DFT results

compound; space group; functional; average partial charge on yttrium by Bader partitioning [e]; average partial charge on iron by Bader partitioning [e]; average partial charge on bismuth by Bader partitioning [e]
Y₆Fe₂Bi; Immm; DFT (r2SCAN); 1.04; -2.07; -2.10